amorphous SiO2 with 4.1 OH per nm², reaction O-H* + HfCp(NMe2)3 → O-Hf(C5H5)(NMe2)2* + HNMe2 (HfCp(NMe2)3 = (cyclopentadienyl)tris(dimethylamido)hafnium) at a full inhibitor layer of 2,2,6,6-tetramethyl-3,5-heptanedione (enol) (bound by Hthd + OH* → C11H19O2* + H2O; 1.4 per nm²), less one molecule per cell,, 1.45 nm² cell, gas at 10 Pa; transition-state theory on rev-vdW-DF2//r²SCAN+rVV10 (remark: not checked against measurements; from a constrained structure, not a true saddle; one patch of a glass that a learned potential made; the slab has a lower form; with estimated vibrations); lg(r_net / s⁻¹) per site, competing pathways excluded, T = 150 °C: 3.2; lg(r_net / s⁻¹) per site, competing pathways excluded, T = 250 °C: 1.7; lg(r_net / s⁻¹) per site, competing pathways excluded, T = 350 °C: 0.6